DFT results

HSE predicts that a Si atom (bonded to 3 Si at 2.35 to 2.54 Å; 2.1 Å from the defect's centre; 6.2 Å into the Si0.75Ge0.25 from the interface) at a Ge vacancy (charge 0; 7.7 Å into the Si0.75Ge0.25 from the interface) in a stack of SiO<sub>2</sub> on strained Si<sub>0.75</sub>Ge<sub>0.25</sub>(001) lattice-matched in plane to Si (remark: one small model of the interface; the alloy is an ordered stand-in) has a net charge on Si from ground-state IAO population analysis of 0.01 e.
r2SCAN molecular dynamics gives one impact of a neutral 5 eV H atom on β-Si<sub>3</sub>N<sub>4</sub>(0001) (clean, reconstructed surface) (perpendicular incidence, aimed at a spot 0.1 Å from the uppermost Si, trajectory missing an Si 0.6 Å below the top by 0.10 Å and an N at the top by 1.66 Å, substrate temperature 0 K, depths below the highest host atom, negative above it) (remark: one trajectory, not a mean) a ΔPE at 12.2 fs of -0.01 eV, a ΔPE at 14.3 fs of 0.15 eV and a ΔPE at 56.2 fs of 0.32 eV.
ωB97M-V/SMD//B3LYP-D4 predicts that the first intermediate in the aqueous cleavage of the Si-O bond of Si(OH)2F-OSi(OH)3 (a cluster model of SiO2) by H3PO4 (1 further explicit water, etchant at 1 mol/L, associative path; at this point: adduct) has a bond order (Wiberg) of the Si–O linkage to the departing fragment of 0.67, a partial charge on the central Si from IAO population analysis of 1.94 e and an IAO charge on the leaving O of -1.02 e.
r²SCAN gives zirconium disilicide(100) surface in Cmcm, orthorhombic (C49 structure (c < a < b), relaxed 16.6 Å slab in a 1×1 cell, atoms of the cut plane divided between the halves, one face ending in 1 Zr and 1 Si per cell, the other in 1 Zr and 3 Si per cell, face ending in 1 Zr and 1 Si per cell, Zr atom 1.18 Å below the outermost atom) (remark: r2SCAN probably overstates the clean faces' magnetism) an out-of-plane displacement Δz from the bulk site (positive outward) of -1.21 Å, a displacement parallel to the surface from the ideal bulk site of 1.88 Å, a Bader charge of 1.40 e, a minimum Zr-Si distance of 2.741 Å and a local magnetic moment of 0.01 Bohr magnetons.
r2SCAN on HSE06 geometries predicts that the Co<sub>Hf</sub> defect in ordered Hf<sub>0.5</sub>Zr<sub>0.5</sub>O<sub>2</sub> in Pc, monoclinic (polar orthorhombic phase, Hf and Zr in alternate (001) planes, charge +1, spin 1, about C1 symmetry, nucleus: O with 1 Co at 1.88 Å, 1 Hf at 2.14 Å and 2 Zr at 2.15 to 2.30 Å, 1.88 Å from the atom with the most spin) (remark: a lower, rearranged state exists; the ground state is unsure) has a C<sub>Q</sub>(¹⁷O) of -5.09 MHz and a N↑ − N↓ in the atom's Voronoi cell of -0.033 electrons.
PBEsol on HSE06 geometries gives the B<sub>C</sub>–Ga<sub>Si</sub> pair in 4H-silicon carbide (4H polytype, charge -1, spin 1/2, on the hexagonal site of Si and the quasi-cubic site of C, about Cs symmetry, nucleus: C with 3 Si at 1.85 to 1.86 Å and 1 Ga at 1.98 Å, 3.28 Å from the atom with the most spin, mean of 2 alike) a carbon-13 contact hyperfine coupling of 6.85 MHz, a dipolar part of the ¹³C hyperfine interaction, (A∥ − A<sub>iso</sub>)/2 of 5.95 MHz and a N↑ − N↓ in the atom's Voronoi cell of 0.056 electrons.
rev-vdW-DF2 predicts that cyclo[C(CCH2)CCHCHCH] adsorbed on Co/Si-terminated CoSi2(110) has a nearest-neighbour C_ads–Co_surf distance of 2.05 Å, a nearest-neighbour C_ads–Si_surf distance of 1.85 Å and a maximum C–C bond distance in the adsorbate of 1.47 Å.
r²SCAN predicts that the interstitial-interstitial C–O complex in ruthenium in P6<sub>3</sub>/mmc, hexagonal (separated by 3.16 Å, 1 host atom adjacent to both, 6 Ru around C, 4 Ru around O, 96-site supercell) (remark: not checked against measurements; may not be converged with the cell's size) has an E<sub>b</sub> (positive if bound) of -0.152 eV.
PBEsol + Landauer transport gives P solute at the Σ9 (114)[1-10] STGB in fcc Ir (substitutional at Ir site, 3.19 solute atoms/nm²) (remark: the same calculation in r2SCAN missed its lab check on pure metals' clean boundaries; a lower structure may exist; may not be converged) an added area-specific resistance vs. the undoped boundary of 0.173 fΩ m², a RA product of 0.716 fΩ m², an average probability of electron reflection of 59.7 % and an area-normalized Landauer conductance of 0.8333 ×10¹⁵ S/m².
LAK on r2SCAN geometries predicts that an O atom (bonded to 2 Ga; to 2 Ga and 1 Zn without the defect; 2.90 Å from the defect) at interstitial H (charge -1; as H on metal; nearest metals Zn at 1.7 Å, Zn at 1.7 Å, Zn at 3.2 Å, Ga at 3.3 Å and Ga at 3.3 Å) in amorphous Ga-Zn oxide (Ga:Zn = 1:1) (remark: such values missed their lab check; a learned potential made the glass; usually not the lowest form at this charge) has a ¹⁷O quadrupole coupling C_Q (eQV_zz/h) of 4.03 MHz.
r2SCAN+rVV10 on rescaled rev-vdW-DF2 geometries predicts that one Nb solute atom at a substitutional site 4.0 Å under the FM Co(0001) surface (remark: the same calculation in rev-vdW-DF2 missed its lab check on pure metals) has a Nb-for-Co substitutional energy E<sub>subst</sub> (reference states: pure solid Nb, pure ferromagnetic solid Co) of 0.70 eV.
GGA-PBEsol predicts that an isolated Al adatom on Zr(0001) (remark: the same calculation in r2SCAN+rVV10 missed its lab check on barriers) has a hopping diffusion barrier E<sub>hop</sub> along the lowest-barrier direction of 0.098 eV.
r2SCAN+rVV10 predicts that RuO<sub>4</sub> on rutile SnO<sub>2</sub>(110) with a fluorinated surface of 4.7 terminal and 4.7 bridging F per nm² (adsorbed as the whole molecule, 0.78 per square nanometre) has a min. nonbonded d(Ru···F), Ru in adsorbate, F in surface of 2.90 Å and a largest change in ruthenium-oxygen bond length on adsorption of 0.006 Å.
r2SCAN with half a core hole gives an O atom (neighbours Ga at 1.87 Å (which has 4 O), Ga at 1.93 Å (4 O), Ga at 1.94 Å (5 O)) in Ga<sub>2</sub>O<sub>3</sub> in the amorphous state (defect-free, melt-quenched sample 6, broadened by 1 eV, energy scale aligned to the experimental peak of ZnO) (remark: such values missed their lab check; a learned potential made the glass) a rising-edge energy at 0.25 Mb in the O K-edge absorption spectrum of 533.22 eV, an intensity-weighted mean energy of the O K-edge absorption (528–548 eV) of 539.29 eV, an O K-edge XANES peak energy (peak 1 of 2) of 535.0 eV and an O K-edge photoabsorption peak location (no. 2 of 2) of 539.4 eV.
r²SCAN predicts that the B<sub>Mg</sub>–N<sub>O</sub> pair in magnesium oxide in Fm-3m, cubic (charge -2, atom: B with 1 N at 1.34 Å and 4 Mg at 2.50 to 2.51 Å, part of the defect) has a ground-state Bader charge of B of 0.76 e.
HSE06 on r2SCAN geometries gives Zn<sub>2</sub>SnO<sub>4</sub> (P<sub>4122</sub>) doped with 1.5×10^21 cm^-3 Ga on Zn sites (6.25% substitution) (ordered array of neutral impurities, 6 nearest-neighbor O, pure host's r2SCAN lattice, local symmetry 2, spin-orbit coupling neglected) (remark: not checked against measurements; another form is close in energy, and other methods may prefer it) an electron–dopant scattering potential (rms matrix element × cell volume) for states 0.81 Å⁻¹ apart and 1.69 eV from the band edge of 22 eV Å³.
ωB97M-V//r2SCAN+rVV10 predicts that the reaction O-Ta(NMe2)4* + H2O → O-Ta(NMe2)3(OH)* + HNMe2 (co-reactant's ligand exchange; following O-H* + Ta(NMe2)5 → O-Ta(NMe2)4* + HNMe2; the grafted Ta is bonded to one O and one OH of the surface) on hydroxylated monoclinic HfO<sub>2</sub>(-111) with 2.3 terminal and 2.3 bridging OH/nm² (periodic surface cell, 1.31 nm²) (remark: r2SCAN+rVV10 missed its lab check on barriers; a barrierless path may exist; the barrier may be largely the molecule's release from another site) has an activation energy from the adsorbed state of 1.28 eV, a transition-state energy relative to the separated reactants of 0.21 eV and a reverse activation energy from the adsorbed products of 0.63 eV.
LAK on r2SCAN geometries predicts that an O atom (bonded to 1 In and 2 Ga; 3.46 Å from the defect) at interstitial H (charge +1; as a hydroxyl; nearest metals Zn at 2.5 Å, Zn at 2.5 Å, In at 2.7 Å, In at 2.7 Å and In at 2.7 Å) in amorphous indium gallium zinc oxide with an atomic ratio of In:Ga:Zn = 1:1:2 (remark: such values missed their lab check; a learned potential made the glass; includes a lasting rearrangement of the glass) has a ¹⁷O quadrupole coupling C_Q (eQV_zz/h) of -3.59 MHz.
ωB97M-V//ωB97X-D3(BJ) predicts that the gas-phase ion-pair formation e⁻ + Ge(dmae)2 → Ge(dmae)⁺ + dmae⁻ + e⁻ (dmae: 2-dimethylaminoethoxo) (remark: not checked against measurements) has a thermodynamic threshold energy at 0 K of 7.65 eV.
r2SCAN+rVV10 gives the non-polar Pbcn phase of Hf<sub>0.75</sub>Zr<sub>0.25</sub>O<sub>2</sub> with 6.25% of the cations replaced by La and 1.56% of the O sites vacant for charge compensation (zero pressure, one Hf<sub>23</sub>Zr<sub>7</sub>La<sub>2</sub>O<sub>63</sub> SQS) an average Bader charge of La of 2.16 e, an average Bader charge of Hf of 2.73 e, an average Bader charge of Zr of 2.69 e and an average Bader charge of O of -1.36 e.
rev-vdW-DF2 gives an ordered monolayer of the carboxylic acid C7HF5O2 (R-COOH → RCOO* + ½ H2, R = pentafluorophenyl) on clean Al(111) single-crystal surface (Γ = 4.15 molecules nm⁻², 2/cell) (remark: this kind of calculation missed its lab check) a d<sub>SAM</sub> (top uncoated-surface atom to top adsorbate atom, excl. H) of 8.3 Å.
rev-vdW-DF2 gives Ir_2 on H-terminated Ge(100)-(2×1), one H per dimer atom (most stable isomer identified, with any surface reaction) (remark: the same calculation in r2SCAN+rVV10 missed its lab check; it reacts with the surface, and a lower structure may well be missing) an energy gain per atom on clustering of isolated adatoms (positive if clustering is favourable) of 0.37 eV and a per-atom energy with the bulk metal as zero of 1.10 eV.
BEEF-vdW on rev-vdW-DF2 geometries gives an ordered monolayer of the carboxylic acid C7H5F9O2 (R-COOH → RCOO* + ½ H2, R = 1H,1H,2H,2H-perfluorohexyl) on clean Ni(111) single-crystal surface (Γ = 2.75 molecules nm⁻², 1/cell) (remark: not checked against measurements) an energy change per molecule on reaction of the gas with the uncoated surface (negative if energy is released) of -0.99 eV and a substrate work function before coating of 5.27 eV.
one-shot HSE06 on r2SCAN+rVV10 orbitals and geometries gives an isolated slab with 8 metal-atom layers built from bulk P21/c ZrO<sub>2</sub> in the (-101) orientation (with 4 adsorbed H<sub>2</sub>O per face in a 35 Å² surface unit cell) (remark: this method missed its lab check; some molecules are loosely bound and turn easily; sensitive to the arrangement of H; the k-mesh can miss a band edge) a mean bulk-based ionization potential (IP) of the top and bottom surfaces of 7.74 eV.